r2SCAN-D4//ωB97X-D3(BJ) gives gaseous ReCl4 (remark: strong spin-orbit coupling is left out) an energy of the doublet relative to the quartet of 31.2 kJ/mol. ωB97M-V//PBE0-D3(BJ) predicts that gaseous Co(acac)2 (acac: acetylacetonato) has an energy of the doublet relative to the quartet of 42.2 kJ/mol. r2SCAN-D4//ωB97X-D3(BJ) gives gaseous Ni(CH3C(O)CHC(CH2)O)(acac) (acac: acetylacetonate) (remark: a ground state's spin is unsure) an energy of the doublet relative to the quartet of -15.8 kJ/mol. ωB97M-V//ωB97X-D3(BJ) predicts that gaseous Co(NH2NH)(tmeda)Cl (tmeda: tetramethylethylenediamine) has an energy of the doublet relative to the quartet of 32.6 kJ/mol. ωB97M-V//PBE0-D3(BJ) gives gaseous Co(iPr-fmd)2 (iPr-fmd: N,N'-diisopropylformamidinato) an energy of the doublet relative to the quartet of 43.5 kJ/mol. ωB97M-V//ωB97X-D3(BJ) predicts that gaseous Ir(HCOO)F5 (remark: the doublet is spin-contaminated, so the true gap may be twice this; strong spin-orbit coupling is left out) has an energy of the doublet relative to the quartet of 30.4 kJ/mol. ωB97M-V//PBE0-D3(BJ) gives gaseous Co(acnac)2 (acnac: 4-methylamino-3-penten-2-onato) (remark: a ground state's spin is unsure) an energy of the doublet relative to the quartet of 37.0 kJ/mol. ωB97M-V//PBE0-D3(BJ) gives gaseous Co(iPr-amd)2 (iPr-amd: N,N'-diisopropylacetamidinato) an energy of the doublet relative to the quartet of 59.5 kJ/mol. r2SCAN-D4//ωB97X-D3(BJ) predicts that gaseous Co(SiH2Cl)(tmeda)Cl (tmeda: tetramethylethylenediamine) has an energy of the doublet relative to the quartet of 18.8 kJ/mol. PBE0-D3(BJ) gives gaseous Co(guan)2 (guan: N,N'-diisopropyl-2-dimethylamidoguanidinato) (remark: a ground state's spin is unsure) an energy of the doublet relative to the quartet of 36.7 kJ/mol. r2SCAN-D4//PBE0-D3(BJ) predicts that gaseous Co(thd)2 (thd: 2,2,6,6-tetramethyl-3,5-heptanedionato) has an energy of the doublet relative to the quartet of 9.0 kJ/mol. r2SCAN-D4//PBE0-D3(BJ) gives gaseous RhI2 (remark: a ground state's spin is unsure) an energy of the doublet relative to the quartet of 20.5 kJ/mol.